Computed values

tetragonal GdAgOSe (#129) | HLE17 | hole effective mass (harmonic mean over directions) 0.551 mₑ | maximum site-projected spin moment 6.614 Bohr magnetons
MgC2 (P42/mnm), +1.5% biaxial strain in the (110) plane, other dimensions held | vdW-DF-C09 | hole effective mass (harmonic mean over directions) 1.450 mₑ
orthorhombic Pb₂Cd₂S₃Se (#25) | SCAN | hole effective mass (harmonic mean over directions) 0.779 mₑ | 50th-percentile optical transition energy 4.668 eV
BeCd5Te6 (P3m1), -2.4% biaxial strain in the (11-20) plane | GGA-PBEsol | hole effective mass (harmonic mean over directions) 0.231 mₑ | E(ε) − E(0) 7.919 meV/atom | ⟨σ∥⟩ (tension positive) -1.546 GPa